First-principles data

Compound	Case	Method	Remark	Result
a-InGaZnO (In:Ga:Zn = 2:3:1)	O atom (bonded to 2 In, 1 Ga and 1 Zn; 3.49 Å from the defect) at an O vacancy holding one H (charge +1; as H on metal; the missing O was bonded to 2 Ga and 1 Zn; nearest metals Ga at 1.7 Å, Ga at 1.7 Å, Zn at 2.6 Å, Ga at 3.5 Å and Zn at 3.5 Å)	LAK on r2SCAN geometries	such values missed their lab check; a learned potential made the glass; includes a lasting rearrangement of the glass	¹⁷O QCC (C_Q) -0.84 MHz
a-InGaZnO (In:Ga:Zn = 3:2:1)	O atom (bonded to 3 In and 1 Ga; 3.56 Å from the defect) at an O vacancy holding two H (charge +2; as one H on metal and a hydroxyl; the missing O was bonded to 3 In and 1 Ga; nearest metals In at 2.1 Å, In at 2.2 Å, Ga at 2.4 Å, In at 2.4 Å and Ga at 3.7 Å)	HSE06 on r2SCAN geometries	such values missed their lab check; a learned potential made the glass	¹⁷O QCC (C_Q) 4.82 MHz
amorphous Ga-Zn oxide (Ga:Zn = 2:1)	O atom (bonded to 3 Ga; 3.99 Å from the defect) at interstitial H (charge -1; as H on metal; nearest metals Zn at 1.7 Å, Zn at 1.7 Å, Ga at 2.5 Å, Ga at 3.1 Å and Ga at 3.3 Å)	r2SCAN meta-GGA	such values missed their lab check; a learned potential made the glass; usually not the lowest form at this charge; includes a lasting rearrangement of the glass	¹⁷O QCC (C_Q) 5.20 MHz; quadrupolar asymmetry 0.76
a-Ga-Zn-O (cation ratio Ga:Zn = 5:1)	O atom (bonded to 2 Ga and 1 Zn; 2.99 Å from the defect) at an O vacancy holding one H (charge -1; as H on metal; the missing O was bonded to 3 Ga; nearest metals Ga at 1.9 Å, Ga at 2.0 Å, Ga at 2.5 Å, Ga at 2.9 Å and Zn at 3.0 Å)	r2SCAN meta-GGA	such values missed their lab check; a learned potential made the glass; metals trap two of the electrons; includes a lasting rearrangement of the glass; the sign means little, as η is near 1	¹⁷O QCC (C_Q) 4.62 MHz; quadrupolar asymmetry 0.98